gaseous YMeCl2 was studied in PBE0-D3(BJ), where its central-atom-to-ligand Y-C distance equals 2.310 Å, its central-atom-to-ligand Y-Cl distance equals 2.452 Å, its intrinsic atomic orbital partial charge on the central yttrium equals 1.38 e and its atoms-in-molecules (AIM) charge of the central Y atom equals 2.12 e.